Computed values

## orthorhombic As1 Bi1 S3 (Pmc2_1)
r²SCAN+rVV10 results
magnetic moment: 0.00 μB per atom

## trigonal B2 C1 S2 Si1 (P3m1)
diffusion Monte Carlo on cohesion (with LDA's fixed nodes, against r²SCAN+rVV10) results
correction by diffusion Monte Carlo to the cohesive energy: -0.13 eV per atom